{"compound": "F-terminated α-cristobalite SiO2(101) (4.9 F nm⁻²)", "system": "etch step (*O)2SiF2 + CF4(g) → (*O)SiF3 + *OCF3 (CF4 breaking the Si-O back bond; once the site has reacted with 1 HF), 1.63 nm² cell", "method": "r²SCAN+rVV10", "remark": "charges from the smooth valence density", "AIM atomic charge of the reacting Si at the TS geometry [e]": 3.29, "AIM atomic charge of the reacting O at the TS geometry [e]": -1.54, "AIM atomic charge of the reacting C at the TS geometry [e]": 2.60, "AIM atomic charge of the reacting F at the TS geometry [e]": -0.81}
{"compound": "β-Si3N4(0001) passivated by 6.0 NH2 and 6.0 NH per nm²", "system": "etch step (*N)2SiF2 + CH2F2(g) → (*N)SiF3 + *N(CH2F) (CH2F2 breaking the Si-N back bond; once the site has reacted with 1 HF; the site also has a dative bond to *NH2), 1.50 nm² cell", "method": "r²SCAN+rVV10", "Bader atomic charge of the reacting silicon atom in the transition-state structure [e]": 3.30, "Bader atomic charge of the reacting nitrogen atom in the transition-state structure [e]": -2.14, "Bader atomic charge of the reacting carbon atom in the transition-state structure [e]": 0.79, "Bader atomic charge of the reacting fluorine atom in the transition-state structure [e]": -0.81}
{"compound": "H-covered 4H-SiC(000-1) with bilayer steps", "system": "reaction Al(CH3)3(g) + H* → Al(CH3)2* + CH4(g) (exchange with a surface group; the two bonds swap partners) at a surface Si atom at a step's edge, 2.62 nm² cell", "method": "r²SCAN+rVV10", "q_B(reacting Si, TS) [e]": 2.04, "q_B(reacting H, TS) [e]": -0.26, "q_B(reacting Al, TS) [e]": 2.33, "q_B(reacting C, TS) [e]": -0.47}